- tetragonal (P4mm) PbTiO<sub>3</sub>(001) sandwiched between short-circuited Au(001) electrodes, 17 cation planes, TiO<sub>2</sub>-terminated, fcc Au strained to the film, abrupt single-domain model, planes counted from the interface the polarization points away from: r2SCAN+rVV10 (remark: not checked against measurements; the electrode is strained by up to 5.7%) mean cation Bader charge in cation plane 13 2.31 e, mean cation Bader charge in cation plane 14 1.43 e, mean cation Bader charge in cation plane 15 2.31 e, mean cation Bader charge in cation plane 16 1.44 e, mean cation Bader charge in cation plane 17 2.19 e